DFT results

Task: estimate the r²SCAN result for FePt$_{3}$Sb$_{8}$ (P2/m).
Answer: modulus of rigidity 53.9 GPa, Young's modulus E 138 GPa, Poisson's ratio 0.27, density 9.64 g/cm³, bulk modulus 101 GPa and universal elastic anisotropy index 1.3

Task: estimate the r²SCAN result for Sc5MgRu4 (P4/mmm).
Answer: modulus of rigidity 47.6 GPa, Young's modulus E 123 GPa, Poisson's ratio 0.30, density 6.08 g/cm³, bulk modulus 96.4 GPa and universal elastic anisotropy index 0.57